Computed values

Bi2Te2Se (R-3m), sheet, 1 layer by PBE+D4 -> valence band maximum below the vacuum level 5.35 eV
Na₅InSe₂S₂ (#4) by vdW-DF-cx -> E_form -1.14 eV per atom
ZrO2 (P42/nmc) by PBE (remark: doubtful) -> orientationally averaged effective hole mass (harmonic average) 1.528 m₀
LiSnCl3 (R3c), Mg substituting for Li, 1 in 6 by PBE -> unit-cell edge length a 7.011 angstrom, cell length c 18.61 angstrom, ⟨d⟩ from the doped site to its 6 NNs 2.544 angstrom, ΔV/V (per-atom volumes) 0.874 %
InGa2AlP4 (C2) by GFN1-xTB (tight binding) -> average volume per atom 22.8 Å³/atom
HfZrN₂ (#187), neutral V_{N}, 36-atom cell, from the pure elements by PBE (remark: doubtful: it includes the strain energy of another functional's geometry) -> E_f 3.48 eV
SnSe₂ (tin(IV) selenide) (#227), (001) face, 8.3 Å film by PBE -> valence band maximum below the vacuum level 5.65 eV
GeSiO₄ (#65) by PBEsol -> calculated band-gap energy 2.35 eV
SrH2 (Fm-3m), neutral Sr vacancy, 24-atom cell by r2SCAN -> average outward displacement of the defect's nearest neighbors 0.328 angstrom, maximum host-atom displacement 0.328 angstrom
GaAlSb₂ (#115) by PBE -> average volume per atom 30.0 Å³/atom
Ni₂AuSn(001) surface (#63), 8.6 Å film by PBEsol -> surface formation energy 1.27 J/m²
cubic niobium monocarbide by PBEsol -> E_form -0.64 eV per atom; vs expt.: formation enthalpy -139.8 kJ/mol (fcc, 298 K)
SnSi₉Ge₂ (#42) by r2SCAN -> compression modulus 79 GPa
PtAu₃Bi₂Sn₂ (#156) by PET-MAD-S 1.6 (machine-learned potential) (remark: doubtful: the cell and its end members may not have kept one structure) -> enthalpy of mixing ΔH_mix from the P6̄m2 end members Pt₂BiSn and Au₂BiSn -2.991 meV/atom
GeSnO₄ (#14), neutral Liᵢ, 36-atom cell, from the pure elements by MACE-MPA-0 (machine-learned potential) -> E_f -1.56 eV
YCuOS (#25), F_{O}, under +1.6% of biaxial strain in the (001) plane (on the ordered crystal's own axes), 1 in 8 by PBEsol -> unit-cell edge length a 3.880 angstrom, unit-cell edge length b 4.301 angstrom, cell length c 3.997 angstrom, ⟨d⟩ from the doped site to its 4 NNs 2.657 angstrom, ΔV/V (per-atom volumes) -0.738 %
Tl8SeS4Te3 (Cmm2), neutral Se-on-S antisite (site 1 of 3), 32-atom cell, from the pure elements by PET-OMat-S (machine-learned potential) -> E_f -0.13 eV
AlB₂N₃ (#156) by PBEsol -> unit-cell edge length a 2.744 angstrom, cell length c 6.776 angstrom, D_calc 3.405 g/cc, average nearest-neighbor distance 1.591 angstrom, average distance from B to its 4 nearest neighbors 1.633 angstrom
CoAl₄(101̄1) surface (#166), 9.8 Å film by PBE -> work function 4.07 eV
SiC₂N₄ (#224) by WC -> calculated band-gap energy 4.21 eV
orthorhombic thallium(I) fluoride (#57), 2D slab, 1 layer by rev-vdW-DF2 -> average nearest-neighbor distance 2.462 angstrom, distance between the outermost atomic planes 3.165 angstrom, unit-cell edge length a 5.284 angstrom, unit-cell edge length b 5.285 angstrom
TaMoN₂(101̄0) surface (#164), 9.9 Å film by PBE (remark: doubtful: it includes the strain energy of another functional's geometry) -> surface formation energy 1.96 J/m²
Sn₂PtS₄Se₂ (#164), neutral V_{Pt}, 36-atom cell, from the pure elements by r2SCAN (remark: doubtful: it includes the strain energy of another functional's geometry) -> E_f 3.95 eV
Cs₂LiSbCl₆ (#123) by PBE+rVV10L -> calculated band-gap energy 1.00 eV